We ran r2SCAN on C3 Si5 in Amm2 and found that its near-Fermi-level density of states (DOS, window half-width ≈ 0.2 eV) is 0.223 states/eV per atom.

When Zn2SbBr in P3m1 is calculated with LDA, the near-Fermi-level density of states (DOS, window half-width ≈ 0.2 eV) is 0.173 states/eV per atom.

When PdGe in P63/mmc is calculated with PBEsol, the near-Fermi-level density of states (DOS, window half-width ≈ 0.2 eV) is 0.500 states/eV per atom and the average electron speed at the Fermi level is 7.229 10⁵ m/s.

We ran WC on Ge1 Hg1 Ni4 in P6̄m2 and found that its near-Fermi-level density of states (DOS, window half-width ≈ 0.2 eV) is 0.696 states/eV per atom.

When Si4 Ta1 W1 in Cmmm is calculated with PBE, the near-Fermi-level density of states (DOS, window half-width ≈ 0.2 eV) is 0.239 states/eV per atom.

When niobium monocarbide in P6̄m2 is calculated with PBE, the near-Fermi-level density of states (DOS, window half-width ≈ 0.2 eV) is 0.834 states/eV per atom, the average electron speed at the Fermi level is 3.597 10⁵ m/s, the directionally averaged bare plasma frequency is 5.347 eV, the intraband plasma frequency ω_p (E ∥ ab) is 5.521 eV, the Drude plasma frequency for light polarized along c is 4.981 eV and the direction-averaged ρλ is 7.120 10⁻¹⁶ Ω m².

When C1 Si3 in P4̄m2 (+2.4% biaxial strain in the (001) plane) is calculated with PBEsol, the near-Fermi-level density of states (DOS, window half-width ≈ 0.2 eV) is 0.099 states/eV per atom, the strain energy is 11.22 meV per atom and the half-trace of the in-plane stress tensor (compression negative) is 5.127 GPa.

We ran PBEsol on C1 Ca2 P2 Y2 in P6̄m2 (remark: doubtful) and found that its near-Fermi-level density of states (DOS, window half-width ≈ 0.2 eV) is 0.133 states/eV per atom.

When WC-type vanadium nitride (+2% uniaxial strain along [1-100]) is calculated with RPBE, the near-Fermi-level density of states (DOS, window half-width ≈ 0.2 eV) is 0.157 states/eV per atom.

When Co1 Ni1 Si4 in R3̄m (+2% biaxial strain in the (0001) plane) is calculated with vdW-DF-cx, the near-Fermi-level density of states (DOS, window half-width ≈ 0.2 eV) is 0.213 states/eV per atom, the strain energy is 10.50 meV per atom and the half-trace of the in-plane stress tensor (compression negative) is 6.111 GPa.

When Ag1 Co1 Te4 in P2/m (+1.5% biaxial strain in the (001) plane, other dimensions held) is calculated with rev-vdW-DF2, the near-Fermi-level density of states (DOS, window half-width ≈ 0.2 eV) is 0.555 states/eV per atom, the strain energy is 3.773 meV per atom and the half-trace of the in-plane stress tensor (compression negative) is 1.570 GPa.

When Ca1 Cu3 Zn2 in Cmmm (-2% biaxial strain in the (010) plane) is calculated with WC, the near-Fermi-level density of states (DOS, window half-width ≈ 0.2 eV) is 0.431 states/eV per atom, the strain energy is 7.582 meV per atom and the half-trace of the in-plane stress tensor (compression negative) is -3.754 GPa.